Calculated properties

AlGaO3 (R-3, No. 148); PBEsol; effective mass of electrons: 0.32 m_0
wurtzite InAs; PBE+D3(BJ); wavenumber of the lowest-lying optical phonon at the Brillouin zone centre (negative if imaginary): 35.59 cm-1